First-principles data

SG4 run on Sr3AlIn2 in P4/mmm finished: calculated E_gap = 0.00 eV
DFT-LDA run on tetragonal Ti2CuZn in I4/mmm (remark: doubtful: it includes the strain energy of another functional's geometry) finished: formation enthalpy = -0.14 eV/atom
r2SCAN meta-GGA run on CuAl4Si in R-3m, on the lattice of PtAl4Si finished: DOS within ~0.2 eV of EF = 0.290 states/eV per atom
mBEEF run on orthorhombic NbSi3CGe3 in Amm2 finished: formation enthalpy = 0.33 eV/atom
r2SCAN meta-GGA run on monoclinic AlInGa4P4Sb2 in C2 finished: formation enthalpy = -0.36 eV/atom
HSE06 hybrid DFT run on tetragonal Ru2CuAl3 in P4/mmm (remark: without LO-TO splitting) finished: highest optical phonon frequency at Γ = 414 1/cm
DFT (PBEsol) run on orthorhombic CsH2SI in Pmma finished: formation enthalpy = -0.79 eV/atom
PET-MAD-S 1.6+D3(BJ) (machine-learned potential) run on stannite Cu2HgSiTe4 in I-42m, +2% (110) biaxial strain finished: mean atomic volume = 28.3 Å3/atom
TM run on orthorhombic NbTaMo4 in Cmmm finished: DOS within ~0.2 eV of EF = 0.432 states/eV per atom
DFT-LDA run on orthorhombic Al4AsSb3 in Amm2 finished: calculated lowest direct bandgap = 0.380 eV
r2SCAN meta-GGA run on orthorhombic Sr2Zn3O5 in Immm finished: compression modulus = 124 GPa
PET-OMAD-S (machine-learned potential) run on rhombohedral PdPt2Te6 in R-3 finished: mean atomic volume = 24.0 Å3/atom